* AbA BcB-stacked Janus bilayer MoSSe (Se-Mo-S/S-Mo-Se), site letters run upward, anions uppercase, external field D/ε0 measured along the upward normal, nuclei fixed, step = V_above − V_below in vacuum once the external field's own potential is taken out: r2SCAN+rVV10 (remark: not checked against measurements) electrostatic potential difference at -2 V/nm (above minus below, excluding the applied field's own drop) -2206.5 mV, electrostatic potential difference at -1 V/nm (above minus below, excluding the applied field's own drop) -1136.2 mV, electrostatic potential difference at -0.4 V/nm (above minus below, excluding the applied field's own drop) -494.2 mV, electrostatic potential difference at 0 V/nm (above minus below, excluding the applied field's own drop) -66.1 mV, electrostatic potential difference at 0.4 V/nm (above minus below, excluding the applied field's own drop) 362.0 mV, electrostatic potential difference at 1 V/nm (above minus below, excluding the applied field's own drop) 1003.9 mV
* 3-layer stack of BN in Ab Bc Ca stacking, site letters run upward, anions uppercase, external field D/ε0 measured along the upward normal, nuclei fixed, step = V_above − V_below in vacuum once the external field's own potential is taken out: DFT (LDA) (remark: not checked against measurements) electrostatic potential difference at -2 V/nm (above minus below, excluding the applied field's own drop) -948.8 mV, electrostatic potential difference at -1 V/nm (above minus below, excluding the applied field's own drop) -325.0 mV, electrostatic potential difference at -0.4 V/nm (above minus below, excluding the applied field's own drop) 49.3 mV, electrostatic potential difference at 0 V/nm (above minus below, excluding the applied field's own drop) 299.0 mV, electrostatic potential difference at 0.4 V/nm (above minus below, excluding the applied field's own drop) 548.9 mV, electrostatic potential difference at 1 V/nm (above minus below, excluding the applied field's own drop) 923.9 mV